Calculations on orthorhombic Y2Ge5 in Pmmn with PBEsol yield a bulk modulus of 81 GPa.
Calculations on a neutral Mn antisite on the Mo site in cubic MoMn2Al in Fm-3m (32 atoms per supercell) with r2SCAN (remark: doubtful: the run may have ended in a false, metastable or unconverged electronic or spin state) yield a spin polarisation near the Fermi level of 7.46 % and a net spin moment of the cell of 44.65 μB.
Calculations on a Ti atom occupying a Ta lattice site in tetragonal TaW7 in P-4m2 (1 of 4 replaced) with PBEsol yield a density of states within about 0.4 eV of the Fermi level of 0.549 states/eV per atom.
With PET-MAD-S 1.6 (machine-learned potential), we obtain for the (11-20) surface of trigonal SrRu2O6 in P-31m (5.2 Å thick film) a surface energy of 0.84 J/m2.
With r2SCAN, we obtain for a neutral Ru vacancy (14-fold site) in Ru5Si3 in P63/mcm (32-atom cell) a mean outward shift of the defect site's first shell of neighbours of -0.059 Å and a largest shift of a host atom of 0.111 Å.
With r2SCAN+D4, we obtain for an As atom occupying a Se lattice site (site 5 of 5) in trigonal Mg3Cd3Se5Te in P3m1 (1 of 20 replaced) a largest spin moment on one atom of 0.298 μB.
Calculations on orthorhombic Sr4Pt2Cd6Al5Ga3 in Fmm2 with r2SCAN yield a calculated band gap of 0.00 eV.
Calculations on a neutral F vacancy in K3NaP2O6F2 in P-3m1 (42-atom cell) with SCAN+rVV10 yield a net spin moment of the cell of 1 μB and a largest spin moment on one atom of 0.193 μB.